Calculated properties

ordered Hf0.5Zr0.5O2 (No. 2), Zn_Hf, ordered alloy by r2SCAN with HSE06 band edges + a polaron self-interaction correction (remark: a charge may not be stable; such peaks were too low in GaN) -> peak emission energy Eem for electron capture at charge -1 (if radiative) 3.02 eV
cubic ordered Ga0.875Al0.125As (No. 216), Re_Al, ordered alloy by r2SCAN with HSE06 band edges (remark: such peaks were too low in GaN) -> peak emission energy Eem for electron capture at charge +1 (if radiative) 1.08 eV
γ-InSe, Pd_i by r2SCAN+rVV10 with HSE06 band edges (remark: a lower state may be missing; such peaks were too low in GaN) -> peak emission energy Eem for electron capture at charge +1 (if radiative) 0.91 eV
YAG (Y3Al5O12) (Ia-3d), Ni on Y's site by r2SCAN with HSE06 band edges (remark: such peaks were too low in GaN; this method missed its lab check on levels) -> peak emission energy Eem for electron capture at charge 0 (if radiative) 3.62 eV
stibnite Sb2S3, Ga_Sb, Wyckoff position 4c, coordinated by 5 S at an average distance of 2.70 Å by r2SCAN+rVV10 with HSE06 band edges (remark: a lower state may be missing; such peaks were too low in GaN) -> peak photon energy emitted if hole capture by the -2 charge state is radiative 0.67 eV
ScAl7N8 (Cm), Se on N's site, an ordered alloy, on the 2a site with 4 Al neighbours at a mean 1.94 Å by r2SCAN with HSE06 band edges + a polaron self-interaction correction (remark: such peaks were too low in GaN; this method missed its lab check on levels) -> peak photon energy emitted if hole capture by the 0 charge state is radiative 4.21 eV
hexagonal MoTe2, Ag_Mo by r2SCAN+rVV10 with HSE06 band edges (remark: such peaks were too low in GaN) -> peak photon energy emitted if hole capture by the -1 charge state is radiative 0.64 eV
cubic ordered In0.25Al0.75P (No. 215), Cu_In, ordered alloy by r2SCAN with HSE06 band edges (remark: such peaks were too low in GaN; this method missed its lab check on levels) -> peak photon energy emitted if hole capture by the -2 charge state is radiative 1.16 eV
quartz-type germanium oxide, cerium at the germanium position by r2SCAN with HSE06 band edges + a polaron self-interaction correction (remark: such peaks were too low in GaN; not checked against measurements) -> peak emission energy Eem for electron capture at charge +1 (if radiative) 2.45 eV
ZrSiO4 (I41/amd), interstitial Mg by r2SCAN with HSE06 band edges (remark: the carriers may be the host's own; a lower state may be missing; a charge may not be stable; such peaks were too low in GaN) -> peak photon energy emitted if hole capture by the +1 charge state is radiative 4.62 eV
cubic ordered Ga0.75Al0.25P (No. 215), Hf_Ga, ordered alloy by r2SCAN with HSE06 band edges + a polaron self-interaction correction (remark: such peaks were too low in GaN; this method missed its lab check on levels) -> peak photon energy emitted if hole capture by the 0 charge state is radiative 1.46 eV